Calculated properties

- Mg2Cu3Si (P63/mmc): r2SCAN energy of formation -0.24 eV/atom
- Al3AuPdNiHf3 (P-6): r2SCAN energy of formation -0.69 eV/atom
- AlCo4Ge (Pmc21): r2SCAN energy of formation -0.09 eV/atom
- VCrRuGa (F-43m): r2SCAN energy of formation -0.34 eV/atom
- C9H9FN2O (P-1): r2SCAN+rVV10 energy of formation -0.20 eV/atom
- Ag2TiZr2 (Cmmm): r2SCAN energy of formation 0.01 eV/atom
- Ag5Pd2La4 (P2/m): r2SCAN energy of formation -0.43 eV/atom
- In2K3RbCl6 (C2/m): r2SCAN+rVV10 energy of formation -1.82 eV/atom